Simulation summary

r2SCAN run on ScNbPd2Sn2 (Pmn21) finished: electric field gradient V_zz at Sc = 0.99 ×10²¹ V/m², quadrupole asymmetry parameter for scandium = 0.38, Sc quadrupolar coupling magnitude = 5.28 MHz, highest Sc NQR frequency = 1.11 MHz, electric field gradient V_zz at Nb = -2.27 ×10²¹ V/m², quadrupole asymmetry parameter for niobium = 0.57